When NHNH* dissociation to NHN* + H* at the (10-11) surface of ruthenium is calculated with optB88-vdW//rev-vdW-DF2 (remark: the same calculation in rev-vdW-DF2 missed its lab check), the activation energy from the adsorbed reactant is 1.04 eV and the transition-state energy referenced to the vapour-phase reactant is -2.28 eV. When the elementary step *SiF → *F + *Si on Mo(321) is calculated with r2SCAN+rVV10//rev-vdW-DF2 (remark: the same calculation in rev-vdW-DF2 missed its lab check), the activation energy from the adsorbed reactant is 0.52 eV.